DFT results

We ran r²SCAN on rescaled PBEsol geometries on a freestanding 1.73 nm thick membrane with (100) surface orientation, made of nickel (Fm-3m) (10 atomic layers) (remark: not checked against measurements) and found that its formation energy per atom relative to the parent bulk crystal at 0 K is 0.191 eV per atom and its energy relative to bulk, normalised to the nominal surface area (T = 0 K) is 2.53 J m-2.

We ran RPBE on rescaled r²SCAN geometries on an isolated [10-10] nanowire with a diameter of 0.74 nm, made of Al3Cu2 (P-3m1) (21 atoms per repeat, as Al13Cu8) (remark: not checked against measurements; partly reconstructed from the ideal cut) and found that its E − E_bulk per atom (0 K, μ of excess atoms set to that of metallic Al) is 0.522 eV per atom and its E_excess/A_nominal at 0 K (surplus atoms vs. metallic Al) is 1.02 J m-2.

When a free-standing 0.39 nm thick (101) film of Ta2Si (I4/mcm) (6 atomic layers, both faces Ta-terminated and cut 0.34 Å above the next Si layer) is calculated with PBEsol on rescaled r²SCAN geometries (remark: not checked against measurements), the formation energy per atom relative to the parent bulk crystal at 0 K is 1.371 eV per atom and the energy relative to bulk, normalised to the nominal surface area (T = 0 K) is 2.70 J m-2.

We ran PBEsol on rescaled r²SCAN geometries on a freestanding 1.91 nm thick membrane with (100) surface orientation, made of osmium monosilicide (Pm-3m) (13 atomic layers, both faces Si-terminated) (remark: not checked against measurements) and found that its energy per atom relative to the bulk crystal at 0 K (excess atoms referenced to diamond-structure Si) is 0.181 eV per atom and its surface energy per nominal area at 0 K (excess atoms referenced to diamond-cubic Si) is 2.19 J m-2.

When a freestanding 1.96 nm thick membrane with (0001) surface orientation, made of tantalum heminitride (P-3m1) (12 atomic layers, both faces Ta-terminated and cut 1.26 Å above the next N layer) is calculated with PBEsol on rescaled r²SCAN geometries (remark: not checked against measurements), the formation energy per atom relative to the parent bulk crystal at 0 K is 0.272 eV per atom and the energy relative to bulk, normalised to the nominal surface area (T = 0 K) is 3.22 J m-2.

We ran r2SCAN on an isolated [100] nanowire with a diameter of 1.17 nm, made of AlOs (Pm-3m) (24 atoms per repeat, as Al12Os12) (remark: not checked against measurements; magnetic here, unlike the bulk, perhaps spuriously) and found that its formation energy per atom relative to the parent bulk crystal at 0 K is 0.833 eV per atom and its energy relative to bulk, normalised to the nominal surface area (T = 0 K) is 2.90 J m-2.

We ran r2SCAN on a free-standing 1.01 nm diameter [100] nanowire of TaC (Fm-3m) (32 atoms per repeat, as Ta16C16) (remark: not checked against measurements) and found that its formation energy per atom relative to the parent bulk crystal at 0 K is 0.587 eV per atom and its energy relative to bulk, normalised to the nominal surface area (T = 0 K) is 2.13 J m-2.

When a free-standing 1.45 nm thick (010) film of PtSi (Pnma) (8 atomic layers) is calculated with r2SCAN (remark: not checked against measurements), the formation energy per atom relative to the parent bulk crystal at 0 K is 0.203 eV per atom and the energy relative to bulk, normalised to the nominal surface area (T = 0 K) is 1.55 J m-2.